{"compound": "Cd5Cs2S6", "space_group": "#6", "method": "r²SCAN", "average volume per atom [Å3/atom]": 28.9}
{"compound": "AsO6ScSr2", "space_group": "#225", "method": "HSE06", "enthalpy of formation [eV atom⁻¹]": -2.72}
{"compound": "K2ZnCrF6", "space_group": "P4/mmm", "method": "r2SCAN+U", "net magnetic moment μ [μ_B/atom]": 0.00}
{"compound": "Cl4MgMn", "space_group": "#10", "system": "double counting: following, kelvin: 600", "method": "PBEsol+DMFT at 600 K, paramagnetic", "PM-phase electronic gap within DMFT [eV]": 5.4, "largest dynamically screened local magnetic moment along a single axis in the paramagnetic phase (DMFT) [μ_B]": 4.9, "largest instantaneous local magnetic moment along one axis from DMFT [μ_B]": 4.87}
{"compound": "EuNi4B", "space_group": "P6/mmm", "method": "PBE", "shear modulus [GPa]": 66, "Young's modulus [GPa]": 171}
{"compound": "P8Cl", "space_group": "C2/m", "method": "r2SCAN+rVV10", "energy relative to competing phases [meV per atom]": 22}
{"compound": "Au4KSm", "space_group": "#216", "method": "r²SCAN", "average volume per atom [Å3/atom]": 21.8}
{"compound": "NaSe2Y", "space_group": "#10", "method": "HSE06", "theoretical smallest valence-to-conduction band separation at the same k-point [eV]": 2.18}
{"compound": "TlReSe2", "space_group": "R3", "method": "r2SCAN+rVV10", "ρ [g/cm3]": 8.24, "energy relative to competing phases [meV per atom]": 132, "E_coh [eV atom⁻¹]": 4.28}
{"compound": "Cs3H4Rh", "space_group": "#139", "method": "r²SCAN", "ρ [g/cm3]": 4.84, "energy relative to competing phases [meV per atom]": 30, "E_coh [eV atom⁻¹]": 2.40}
{"compound": "BaCuNiO3", "space_group": "#2", "method": "r²SCAN", "ρ [g/cm3]": 5.77, "E_coh [eV atom⁻¹]": 4.74, "density of states at the Fermi level [per eV per atom]": 0.228}
{"compound": "OsPd2Ti4W", "space_group": "#123", "method": "PBE", "average volume per atom [Å3/atom]": 15.6}